Computed values

SiH2OCH3* → CH3O* + SiH2* on Si-terminated TaSi2(10-12) / rev-vdW-DF2 (remark: this method missed its lab check; the surface itself rearranges) / activation barrier relative to the adsorbed reactant 0.20 eV
Ir(CO)3(ads) → Ir(CO)2(ads) + CO(ads) on Ir(111) / r²SCAN+rVV10//rev-vdW-DF2 (remark: the same calculation in rev-vdW-DF2 missed its lab check) / activation barrier relative to the adsorbed reactant 0.08 eV
CH2C(O)CHC(CH2)O* dissociation to CH2C(O)CHC(CH)O* + H* on I/Rh(111) with 3.0 I atoms/nm², surface cell area 1.01 nm² / optB88-vdW//rev-vdW-DF2 (remark: the same calculation in rev-vdW-DF2 missed its lab check on clean surfaces' barriers) / activation barrier relative to the adsorbed reactant 1.12 eV / Ea of the reverse step, with the products adsorbed apart as the reference 0.65 eV / ETS(covered) − ETS(clean), both relative to the gas phase 0.17 eV
bond cleavage in Al(CH3)3* yielding Al(CH3)2* and CH3* on the Al-terminated θ-CuAl2(001) facet with a pre-existing Cu adlayer of 21.9 atoms per nm², surface cell area 1.46 nm² / RPBE//rev-vdW-DF2 (remark: the surface itself rearranges; the layer rearranges into a lower form than its reference; an adsorbed state may be short-lived; the layer has a lower arrangement that the search missed; the barrier may be too high, as the path starts above the reactants' lowest state; counts from the reactant's rearranged layer; the top may be too high, as its layer is in a higher form than the reactant's; the layer is metastable) / activation barrier relative to the adsorbed reactant 0.78 eV
Mo(NH3)(CO)2(ad) → Mo(NH2)(CO)2(ad) + H(ad) on β-Mo2N(001) (Mo/N-terminated) / RPBE//rev-vdW-DF2 (remark: the surface itself rearranges) / activation barrier relative to the adsorbed reactant 1.15 eV
the reaction cyclo[C(CH)CHCHCHCH]* → cyclo[CCHCHCHCH]* + CH* on Ni-terminated δ-Ni2Si(100) (axes b < a < c) / r²SCAN+rVV10//rev-vdW-DF2 (remark: the same calculation in rev-vdW-DF2 missed its lab check) / activation barrier relative to the adsorbed reactant 2.12 eV
the reaction NH2NH* → NH2* + NH* on W(110) / r²SCAN+rVV10//rev-vdW-DF2 (remark: the same calculation in rev-vdW-DF2 missed its lab check) / activation barrier relative to the adsorbed reactant 0.45 eV
the reaction CH3CH(CH2)NC(CH3)NC(CH2)CH2* → CH3C(N)NC(CH2)CH2* + CH3CHCH2* on Cu(111) / RPBE//rev-vdW-DF2 / activation barrier relative to the adsorbed reactant 1.42 eV